SOGGA gives In$_3$Sc$_2$YSe$_6$ (C2/m, no. 12) an average volume per atom of 24.7 Å^3/atom.